Computed values

When rhombohedral Cl6 K2 La1 Rb1 in R3, #146 is calculated with MS0, the computed smallest direct gap is 5.509 eV. We ran rVV10 on orthorhombic Nb3 S4 Ta3 in Amm2, #38 and found that its shear modulus (Hill average) is 50.39 GPa, its Young's modulus (Hill average) is 124.6 GPa, its highest zone-centre vibration of the computed cell is 320.1 cm⁻¹, its energy of mixing from Nb3S2 and Ta3S2 in the I4/mmm structure is 8.637 meV/atom and its Poisson's ratio (Hill average) is 0.236.